* Cs2SiP2 (Ibam): r²SCAN + spin-orbit coupling undoped Seebeck coefficient (900 K) -161 μV/K
* SrGaGeH (P3m1): r²SCAN mean phonon frequency (Sr) 109 cm-1, mean phonon frequency (Ga) 165 cm-1, mean phonon frequency (Ge) 158 cm-1, mean phonon frequency (H) 985 cm-1